Simulation summary

compound, theory, remark, bond dissociation enthalpy (BDE) at 298 K [kJ mol⁻¹]
gas-phase reaction Ru(CO)3 → Ru(CO)2 + CO, ωB97M(2)//PBE0-D3(BJ), this method missed its lab check; a ground state's spin is unsure, 161.4